Computed values

| Compound | Case | Functional | Remark | In 3d core-level shift (CLS) from the mean In binding energy in the pristine film [eV] |
|---|---|---|---|---|
| non-crystalline InGaZnO₄ | In atom (with a share of the trapped electrons; neighbours O at 2.11, 2.26, 2.26 and 2.30 Å; nearest metal Zn at 2.55 Å; 1.87 Å from the defect) at an O vacancy holding one H (charge -1; as H on metal; the missing O was bonded to 3 In and 1 Zn; nearest metals Zn at 1.6 Å, In at 1.9 Å, In at 2.4 Å, In at 2.4 Å and Ga at 3.5 Å) | LAK ΔSCF on r²SCAN geometries | not checked against measurements; a learned potential made the glass; metals trap two of the electrons, and in HSE06 such forms are almost never as stable as charge +1; without the cell's charged background, about 0.2 eV higher per unit of positive charge | -0.46 |
| amorphous In-Ga-Zn oxide (In:Ga:Zn = 5:1:6) | In atom (with a share of the trapped electrons; neighbours O at 2.10, 2.10 and 2.13 Å; nearest metal Ga at 2.59 Å; 1.78 Å from the defect) at an O vacancy (charge 0; the missing O was bonded to 2 In and 1 Ga; nearest metals Ga at 1.5 Å, In at 1.8 Å, Zn at 3.2 Å, In at 3.3 Å and Zn at 3.4 Å) | r²SCAN ΔSCF | not checked against measurements; a learned potential made the glass; includes a lasting rearrangement of the glass | -0.52 |
| amorphous phase of In-Ga-Zn-O with 2:3:1 cation stoichiometry | In atom (with a share of the trapped electrons; neighbours O at 2.13, 2.20, 2.21 and 2.32 Å; nearest metal Ga at 2.70 Å; 2.87 Å from the defect) at interstitial H (charge -1; as a hydroxyl; nearest metals Zn at 2.5 Å, Ga at 2.6 Å, In at 2.8 Å, In at 2.9 Å and In at 3.0 Å) | r²SCAN ΔSCF | not checked against measurements; a learned potential made the glass; metals trap two of the electrons, and in HSE06 such forms are almost never as stable as charge +1; includes a lasting rearrangement of the glass; without the cell's charged background, about 0.2 eV higher per unit of positive charge | -0.49 |
| amorphous In-Ga-Zn oxide (In:Ga:Zn = 4:2:3) | In atom (with a share of the trapped electrons; neighbours O at 2.13, 2.15, 2.16 and 2.37 Å; nearest metal Zn at 2.78 Å; 2.76 Å from the defect) at an O vacancy holding one H (charge -1; as H on metal; the missing O was bonded to 2 In and 2 Zn; nearest metals In at 2.1 Å, Zn at 2.2 Å, Zn at 2.3 Å, In at 2.4 Å and In at 2.8 Å) | LAK ΔSCF on r²SCAN geometries | not checked against measurements; a learned potential made the glass; it may ionize in a larger cell; metals trap two of the electrons, and in HSE06 such forms are almost never as stable as charge +1; without the cell's charged background, about 0.2 eV higher per unit of positive charge | -1.05 |
| non-crystalline In₂O₃ | In atom (neighbours O at 2.13, 2.24, 2.24, 2.24 and 2.36 Å; H at 1.78 Å; nearest metal In at 3.16 Å; 1.78 Å from the defect) at an O vacancy holding two H (charge 0; as two H on metals; the missing O was bonded to 4 In; nearest metals In at 1.8 Å, In at 2.4 Å, In at 2.5 Å, In at 3.1 Å and In at 3.7 Å) | HSE06 ΔSCF on r²SCAN geometries | not checked against measurements; a learned potential made the glass | -0.35 |
| amorphous In-Zn oxide (In:Zn = 1:1) | In atom (with a share of the trapped electrons; neighbours O at 2.05, 2.18 and 2.22 Å; nearest metal In at 2.95 Å; 3.88 Å from the defect) at interstitial H (charge -1; as a hydroxyl; nearest metals In at 2.6 Å, In at 2.6 Å, Zn at 2.7 Å, In at 2.7 Å and In at 2.9 Å) | LAK ΔSCF on r²SCAN geometries | not checked against measurements; a learned potential made the glass; it may ionize in a larger cell; metals trap two of the electrons, and in HSE06 such forms are almost never as stable as charge +1; without the cell's charged background, about 0.2 eV higher per unit of positive charge | -0.21 |
| amorphous phase of In-Ga-Zn-O with 10:1:1 cation stoichiometry | In atom (neighbours O at 2.13, 2.15, 2.16 and 2.17 Å; H at 1.82 Å; nearest metal In at 3.17 Å; 1.82 Å from the defect) at an O vacancy holding one H (charge -1; as H on metal; the missing O was bonded to 3 In; nearest metals In at 2.1 Å, In at 2.2 Å, In at 2.3 Å, In at 2.6 Å and In at 3.6 Å) | r²SCAN ΔSCF | not checked against measurements; a learned potential made the glass; it may ionize in a larger cell; metals trap two of the electrons, and in HSE06 such forms are almost never as stable as charge +1; without the cell's charged background, about 0.2 eV higher per unit of positive charge | 0.37 |